DFT results

## ZrSnS$_{2}$Se$_{2}$ [P2/m, No. 10], 2D sheet, 2-layer
DFT-LDA results
remark: doubtful
density of states within about 0.2 eV of the Fermi level: 0.178 states/eV per atom

## alpha-titanium trichloride, 2D sheet, 2-layer
optB88-vdW results
work function: 5.32 eV

## orthorhombic zinc silicon nitride [Pna2$_{1}$, No. 33], (010) facet, 9.5 Å thick
HSE06@PBE results
ionization energy: 7.10 eV

## B1 silver bromide
GGA-PBE results
highest zone-centre vibration of the computed cell: 115.9 cm⁻¹

## WMo$_{2}$Ge$_{4}$Si$_{2}$ [C2/m, No. 12], (001) facet, 12.5 Å thick
SevenNet-l3i5 (machine-learned potential) results
surface energy: 1.24 J/m2

## Zr$_{3}$CN [R3c, No. 161], neutral oxygen at an interstitial site ($\mathrm{O_{i}}$), 30-site supercell
GGA-PBE results
density of states within about 0.4 eV of the Fermi level: 0.512 states/eV per atom

## TiHfCN [R3m, No. 160], (11$\bar{2}$0) facet, 6.3 Å thick
GGA-PBEsol results
work function: 3.48 eV

## wurtzite SiGe [P6$_{3}$mc, No. 186], (10$\bar{1}$0) facet, film thickness: 6.8 Å, termination: H
HSE06@PBE results
electron affinity: 3.17 eV